{"formula": "hafnium zirconium oxide HfZrO4", "sg": "P21", "case": "(001)-plane biaxial strain: -3.6%", "xc": "DFT-PBEsol", "average electron effective mass [m_e]": 1.61}
{"formula": "B6N5P", "sg": "R32", "xc": "rev-vdW-DF2", "average electron effective mass [m_e]": 0.74}
{"formula": "GaVC2", "sg": "P3m1", "xc": "DFT (LDA)", "average electron effective mass [m_e]": 8.07}
{"formula": "InAlO3", "sg": "P63/mmc", "xc": "DFT-PBE", "average electron effective mass [m_e]": 0.28}
{"formula": "barium lanthanum protactinium oxide Ba2LaPaO6", "sg": "Fm-3m", "xc": "DFT-PBEsol", "remark": "doubtful", "average electron effective mass [m_e]": 6.07}
{"formula": "AlSiGeNbO8", "sg": "I-4m2", "xc": "DFT (r2SCAN)", "average electron effective mass [m_e]": 1.91}
{"formula": "indium scandium aluminum oxide InSc2AlO6", "sg": "R3", "case": "(0001)-plane biaxial strain: +1.5%", "xc": "DFT-PBE", "average electron effective mass [m_e]": 0.48}
{"formula": "BaSrZr2O6", "sg": "Pmm2", "case": "-1% uniaxial strain along [010]", "xc": "DFT-PBEsol", "average electron effective mass [m_e]": 0.66}
{"formula": "B3 BeS", "case": "-3% uniaxial strain parallel to [001]", "xc": "DFT-PBE", "average electron effective mass [m_e]": 0.38}
{"formula": "potassium lanthanum zirconium oxide KLaZr2O6", "sg": "I-42m", "xc": "LAK", "average electron effective mass [m_e]": 3.76}
{"formula": "La2ScAlO6", "sg": "I4/m", "case": "+0.8% biaxial strain in the (001) plane", "xc": "DFT-PBE", "average electron effective mass [m_e]": 0.70}
{"formula": "indium gallium nitride InGa5N6", "sg": "R3", "xc": "DFT-PBEsol", "average electron effective mass [m_e]": 0.12}
{"formula": "ZrSiC2", "sg": "P63mc", "case": "(0001)-plane biaxial strain: -2%", "xc": "GLLB-SC", "average electron effective mass [m_e]": 0.52}
{"formula": "scheelite-type ReNaO4", "case": "(001)-plane biaxial strain: +3.6%", "xc": "r2SCAN+rVV10", "average electron effective mass [m_e]": 4.14}
{"formula": "barium bismuth tantalum oxide Ba2BiTaO6", "sg": "Pmm2", "xc": "AM05", "remark": "doubtful", "average electron effective mass [m_e]": 1.11}
{"formula": "copper manganese oxide CuMnO2", "sg": "P-1", "case": "(100)-plane biaxial strain: +2.4%", "xc": "vdW-DF-cx", "average electron effective mass [m_e]": 0.94}
{"formula": "Sc2BiAlO6", "sg": "Cm", "xc": "DFT-PBE", "average electron effective mass [m_e]": 1.07}
{"formula": "cadmium scandium sulfide CdSc2S4", "sg": "I-4", "case": "at the lattice parameters of CdAl2S4", "xc": "DFT-PBE", "average electron effective mass [m_e]": 1.31}
{"formula": "mercury zinc sulfide HgZn3S4", "sg": "P3m1", "case": "(0001)-plane biaxial strain: +0.75%", "xc": "DFT (r2SCAN)", "average electron effective mass [m_e]": 0.15}
{"formula": "tungsten molybdenum telluride W3MoTe8", "sg": "P-6m2", "xc": "rev-vdW-DF2", "average electron effective mass [m_e]": 0.47}
{"formula": "CsH2SbO4", "sg": "P21", "case": "-1.5% biaxial strain in the (001) plane", "xc": "mBJ", "average electron effective mass [m_e]": 1.02}
{"formula": "InScSi2O7", "sg": "C2", "xc": "DFT (r2SCAN)", "average electron effective mass [m_e]": 0.55}
{"formula": "ZrPtS2Se2", "case": "sheet, +1.5% biaxial strain in its plane", "xc": "DFT-PBEsol", "average electron effective mass [m_e]": 0.41}
{"formula": "ZrSnGe4Si2O16", "sg": "Cm", "case": "-2.4% uniaxial strain along [001]", "xc": "LAK", "average electron effective mass [m_e]": 0.36}
{"formula": "In2Sb2S3Te3", "sg": "Cm", "xc": "LAK", "average electron effective mass [m_e]": 0.32}
{"formula": "hafnium platinum sulfide HfPtS4", "sg": "P2/m", "case": "(001)-plane biaxial strain: +1.6%", "xc": "DFT-PBEsol", "remark": "doubtful: the k-points may have missed a band edge, or a crossing of bands", "average electron effective mass [m_e]": 0.45}
{"formula": "lead titanium tin oxide Pb2TiSnO6", "sg": "I4mm", "case": "(001)-plane biaxial strain: +1%", "xc": "DFT-PBE", "average electron effective mass [m_e]": 0.72}
{"formula": "calcium strontium titanium oxide CaSrTi2O6", "sg": "Pmm2", "xc": "DFT-PBE", "average electron effective mass [m_e]": 0.67}
{"formula": "GaIn3Te2Se2", "sg": "F222", "xc": "DFT (r2SCAN)", "remark": "doubtful: the gap is so narrow that the bands may be inverted", "average electron effective mass [m_e]": 0.20}
{"formula": "gallium aluminum nitride GaAlN2", "sg": "Cm", "case": "(001)-plane biaxial strain: +2%", "xc": "DFT-PBE", "average electron effective mass [m_e]": 0.22}
{"formula": "W3MoO12", "sg": "I4mm", "case": "at 12 GPa", "xc": "DFT (r2SCAN)", "remark": "doubtful", "average electron effective mass [m_e]": 0.26}
{"formula": "AlPb2NbO6", "sg": "Amm2", "case": "Amm2 order with 67% unlike pairs", "xc": "DFT (r2SCAN)", "remark": "doubtful", "average electron effective mass [m_e]": 1.42}